Q: What does r2SCAN+rVV10 give for a top Zr atom (originally bonded to already come out onto the surface, 6.4 Å from its site, and has 6 F) carrying 3 HCOO (the surface has 3 F fewer) on fluorinated monoclinic ZrO2(-111), with 18.0 F per nm² (in a rebuilt form of the surface, 1.33 nm² cell) (remark: includes a rearrangement of the surface; the surface has many rebuilt forms, and lower ones may exist; the surface is metastable, as it has a lower form)?
A: The Bader charge of the Zr atom is 2.82 e, the total Bader charge of the ligands is -1.96 e, the outward displacement of the Zr atom is -1.10 Å, the length of the Zr atom's shortest bond to the surface is 2.15 Å and the number of the Zr atom's remaining bonds to the surface is 3.